Crystal  Space group  measured  Method  Shear modulus [GPa]  Young's modulus (Y) [GPa]
tetragonal As1 Cs3 F9 In1 Mn3  P-42_1m  -  r²SCAN  31  79
tetragonal O5 P1 V2  I4_1/amd  -  r²SCAN+U  93  236
GeSe  P213  -  r²SCAN  12  29
ScIr6Sn  Fm-3m  -  r²SCAN  118  309
triclinic Y2Zr2O7 (yttrium zirconate)  P-1  -  r²SCAN  93  238
tetragonal Be2 Co1 Mn1 Ni3 Si1  P4/nmm  -  r²SCAN  91  236
rhombohedral Ni-Pt compound Ni9Pt7  R-3m  -  r²SCAN  103  267
As2Te3  P21/c  -  r²SCAN+rVV10  13  31
rhombohedral platinum gallium silicide (PtGaSi)  R-3m  -  r²SCAN  18.7  53.9
Zr3Nb2PtSn2  I4/m  -  r²SCAN  54  144
hexagonal scandium chromium iron carbide (Sc2CrFeC4)  P-6m2  -  r²SCAN  125  305
trigonal Fe2 Mn1 Sb3 Ta2 V1  P3m1  -  r²SCAN  73  186
monoclinic chromium vanadium sulfide (Cr2V3S4)  Cm  -  r²SCAN  46  110
V5B4  I4/mmm  -  r²SCAN  227  526
cubic La-Al compound LaAl  Pm-3m  -  r²SCAN  32  79
trigonal TiO2 (titania)  P3_121  TiO2 (phase not stated): Young's modulus 283 GPa (298 K, isotropic average from single-crystal elastic constants); TiO2 (rutile, P42/mnm): shear modulus 109.48 GPa (single crystal, 298 K, Hill average from single-crystal constants, Brillouin scattering)  r²SCAN  11  21
cubic indium bismuth antimonide (In4Bi3Sb)  P-43m  -  r²SCAN+rVV10  18  47
cubic strontium vanadium oxide (Sr7V8O24)  Pm-3m  -  r²SCAN  123  306
trigonal lithium technetium chloride (Li2TcCl6)  P-31m  -  r²SCAN  18  46
ScOBr  P4/nmm  -  r²SCAN+D4  26  65
Fe9Si  P4/mmm  -  r²SCAN  77  202
Si3PCl  Pca21  -  r²SCAN+rVV10  20  50
Mg2HfV2O6  Pnma  -  r²SCAN+U  98  242
pyrite platinum dinitride  -  -  r²SCAN  205  506